## substitutional Pt at the Nb site 3.3 Å below the Si-terminated NbSi2(10-12) surface
BEEF-vdW on rescaled rev-vdW-DF2 geometries results
remark: the same calculation in rev-vdW-DF2 missed its lab check on pure metals
E_f(Pt_Nb) with respect to solid Pt and Nb: 1.17 eV
segregation energy ΔE_seg referenced to a like site 4.1 Å beneath the surface (negative values favour this site): -0.38 eV

## gaseous Mo(CO)5(PMe3), name: pentacarbonyl(trimethylphosphine)molybdenum
ωB97M-V//ωB97X-D3(BJ) results
remark: not checked against measurements; more diffuse functions might bind the anion more; the ion is at best metastable
vertical photodetachment energy of the anion: 0.01 eV

## 4H-SiC (space group P63mc), Ni_Si, 4H polytype, charge 0, spin 1, on the hexagonal site of Si, about Cs symmetry, nucleus: C with 3 Si at 1.87 to 1.91 Å and 1 Ni at 1.95 Å, 1.95 Å from the atom with the most spin, mean of 2 alike
HSE06 results
principal ¹³C hyperfine coupling constant of smallest magnitude: 6.02 MHz
¹³C hyperfine tensor eigenvalue with the second-largest absolute value: -6.03 MHz
A(¹³C) principal value (largest in magnitude): 10.9 MHz
core spin-polarisation contribution to the ¹³C Fermi contact term: 1.29 MHz

## AlN(10-10) fully covered with Al-NH2 and N-H groups (one NH2 per top Al, one H per top N), adsorbed product of the step N-AlMeCl* + NH3 → N-AlCl(NH2)* + CH4 (earlier: AlMe2Cl monomer binds at N-H and loses Me as CH4), surface coverage 1.08 nm⁻²
r2SCAN on r2SCAN+rVV10 geometries results
remark: the product may have lower forms
vacuum-level shift upon adsorption (vs. the adsorbate-free surface): 0.39 eV